DFT results

Compound & Symmetry & System & Functional & Remark & Result \\
\hline
Rh3Sn4 & No. 166 & Rh-site Cu (next to 2 Rh and 6 Sn), 1 in 12 & r2SCAN & - & average DOS within approximately ±0.4 eV of the Fermi level 0.396 states/eV per atom \\
Ca2Ag & No. 139 & Ag-site Mg, 1 in 9 & r²SCAN+SOC & - & average DOS within approximately ±0.4 eV of the Fermi level 0.811 states/eV per atom \\
URhGa & P-62m & - & HSE06 & - & average DOS within approximately ±0.4 eV of the Fermi level 0.494 states/eV per atom; spin polarization P close to the Fermi level 7.61 %; largest on-site spin moment 1.976 μB \\
pyrochlore Y2V2O7 & - & Y-site Bi, 1 in 8 & mBEEF & - & average DOS within approximately ±0.4 eV of the Fermi level 0.165 states/eV per atom; spin polarization P close to the Fermi level 99.88 %; net spin magnetization integrated over the cell 8 μB; largest on-site spin moment 1.121 μB \\
NiSnSb & No. 166 & - & optB88-vdW & - & average DOS within approximately ±0.4 eV of the Fermi level 0.509 states/eV per atom \\
UCu2As2 & No. 164 & - & r2SCAN & - & average DOS within approximately ±0.4 eV of the Fermi level 0.530 states/eV per atom; spin polarization P close to the Fermi level 70.80 %; largest on-site spin moment 2.136 μB \\
TaAlB & C2/c & Ga substituting for B, 1 in 10 & MS0 & - & average DOS within approximately ±0.4 eV of the Fermi level 0.343 states/eV per atom \\
LaNiBi & No. 194 & Bi-site In, 1 in 12 & r2SCAN & - & average DOS within approximately ±0.4 eV of the Fermi level 0.541 states/eV per atom \\
Ta2W4PS9Se2 & No. 1 & middle pair & rev-vdW-DF2 & - & average DOS within approximately ±0.4 eV of the Fermi level 0.416 states/eV per atom \\
Sc6Te3SeS2 & No. 12 & S-site Cl, 16.7% Cl & r²SCAN+SOC & - & average DOS within approximately ±0.4 eV of the Fermi level 0.414 states/eV per atom \\
TaMoSe4 & No. 51 & - & HSE06+D3(BJ) & doubtful: the cell's symmetry or starting geometry may have kept it from a lower structure & average DOS within approximately ±0.4 eV of the Fermi level 0.364 states/eV per atom \\
V3Pd2 & No. 139 & vanadium-site Ti (13-fold site), 1 in 15 & r²SCAN-L & - & average DOS within approximately ±0.4 eV of the Fermi level 0.917 states/eV per atom \\
Y8CuSe7 & No. 139 & Se-site Te (site 2 of 2), 1 in 14 & r²SCAN+SOC & - & average DOS within approximately ±0.4 eV of the Fermi level 0.432 states/eV per atom \\
Zr2Ta3Fe & No. 166 & - & HSE06 & - & average DOS within approximately ±0.4 eV of the Fermi level 0.560 states/eV per atom \\
SnGe2Si2C & Cm & - & PBEsol & - & average DOS within approximately ±0.4 eV of the Fermi level 0.211 states/eV per atom \\
Mn4AuSiC2 & No. 187 & - & r²SCAN+rVV10 & - & average DOS within approximately ±0.4 eV of the Fermi level 0.419 states/eV per atom; spin polarization P close to the Fermi level -39.12 %; largest on-site spin moment 2.648 μB \\